Simulation summary

compound	space group	functional	remark	average electron effective mass [m₀]
rhombohedral Cs2Rb2BeAs2	R-3m	r2SCAN meta-GGA	-	0.30
orthorhombic InAl2P2N	Imm2	DFT (PBEsol)	-	0.16
tetragonal Sr2HfS4	I4/mmm	optPBE-vdW	-	0.26
monoclinic ZnCd5S4Se2	Cm	optB88-vdW	-	0.10
triclinic Mg2Si3GeO10	P-1	DFT (PBEsol)	-	0.42
monoclinic Rb3La3S3Te2Se	Cm	DFT (PBEsol)	doubtful	0.64
monoclinic InSeF	C2/m	SG4	-	0.23
HfZr2S3Se3	P3m1	PBEsol+SOC	-	0.55
tetragonal TlInSeI6	I-4	DFT (PBEsol)	-	0.68
monoclinic Tl2TiBr6	C2/m	GLLB-SC	-	2.10
trigonal Al6P5Sb	P3m1	TPSS	doubtful: the gap is so narrow that the bands may be inverted	0.35
monoclinic Mg2AsP3	C2	r2SCAN meta-GGA	-	0.20
rhombohedral Tl3VSeS3	R3m	DFT (PBEsol)	doubtful	1.17
monoclinic Hf2SnPbO8	C2	DFT (PBEsol)	-	0.40
orthorhombic TiSi4C5	Imm2	GFN1-xTB (tight binding)	doubtful	4.40
RbSrBi	P4/nmm	DFT (PBEsol)	-	0.15
orthorhombic Mg4MoTeO10	Amm2	DFT (PBEsol)	-	3.25
monoclinic Mg2Ge4Te2SSe3	Cm	DFT (PBEsol)	doubtful	0.29
monoclinic Sr2BiTaO6	C2/m	r2SCAN+D3(BJ)	-	0.50
MgCd2BeSe4	Pm	r2SCAN meta-GGA	-	0.16
cubic NbPtIn	F-43m	HSE06 hybrid DFT	-	0.18
tetragonal LiGaS2	P-4m2	PBEsol+D3(BJ)	-	0.24
orthorhombic InBiS3	Cmc21	TASK	-	0.49
trigonal TiSi5C6	P3m1	r2SCAN meta-GGA	-	1.19
orthorhombic Si6C3Sn2Ge	Fmm2	HSE06 hybrid DFT	-	0.21
monoclinic Si3CO8	C2	MS-PBEl	-	0.59
rhombohedral In3GaAlAs5	R3m	r2SCAN meta-GGA	-	0.04
Mg2Bi2S4BrCl	Cm	HSE06 hybrid DFT	-	0.41
rhombohedral InAl3BAs5	R3m	HSE06 hybrid DFT	doubtful: the gap is so narrow that the bands may be inverted	0.10
cubic Fr2BaSrF6	Fm-3m	DFT (PBEsol)	-	0.41
tetragonal Sn4ZnSe5	I4	r2SCAN meta-GGA	-	0.24
monoclinic Au2CdSiSeTe3	Cm	r2SCAN+rVV10+SOC	-	0.09